Simulation summary

Q: What does DFT-PBE give for the (010) surface of Zr2SiGe [P21/m] (3.9 Å film)?
A: The work function is 3.88 eV.

Task: estimate the rSCAN result for Cr_Ni in wolframite NiWO₄ (1 out of 4) (remark: doubtful: it includes the strain energy of another functional's geometry).
Answer: substitution energy -1.78 eV

Task: estimate the DFT (LDA) result for MgCdZn₄O₆ (magnesium cadmium zinc oxide) [R3, #146].
Answer: lattice constant a 5.655 Å and lattice constant c 15.68 Å

Task: estimate the DFT (r2SCAN) result for TaNb₃P₃N [Pm, #6].
Answer: theoretical band gap 0.00 eV